C5H8Te3 in #15 was studied in optB88-vdW, where its hole conductivity effective mass (directional harmonic mean) equals 1.419 mₑ.

Within r2SCAN+SOC, Hg2RhAl3 in #166 (at 10 GPa) is found to have a DOS within ~0.2 eV of EF of 0.248 states/eV per atom.

Within MACE-MPA-0 (machine-learned potential), Cr4CoNiB4 in #47 (-2% biaxial strain in the (100) plane) is found to have a mean atomic volume of 8.5 Å^3/atom.

Within DFT (r2SCAN), CrNi2Al3 in P4/mmm (+2% biaxial strain in the (001) plane) (remark: not the ground state) is found to have a net magnetic moment μ of 0.00 μ_B/atom.

Ba2AgAu4Sb3 in #115 (+1.5% uniaxial strain along [110]) was studied in MACE-MPA-0 (machine-learned potential), where its strain-induced change in total energy equals 0.483 meV/atom and its tension-positive uniaxial stress equals 0.388 GPa.

Pd6AgAl2 in #69 was studied in HSE12, where its mean atomic volume equals 14.8 Å^3/atom.

CsRbAgP in #11 was studied in MACE-MPA-0 (machine-learned potential), where its bulk modulus B equals 20 GPa.

Within rVV10, CHN in I4mm is found to have a computed direct gap Eg,dir of 6.552 eV.

Within MACE-MPA-0 (machine-learned potential), YScSe in #129 (+1.6% biaxial strain in the (001) plane) is found to have a mean atomic volume of 22.5 Å^3/atom.

TiRh2Al in Fm-3m was studied in DFT-LDA, where its computed band-gap energy equals 0.00 eV.

In2SbTe3 in #164 was studied in r2SCAN+rVV10, where its mean atomic volume equals 31.0 Å^3/atom.

Within hybrid DFT (HSE06), Mg2AgF5 in #63 is found to have a mean atomic volume of 12.7 Å^3/atom.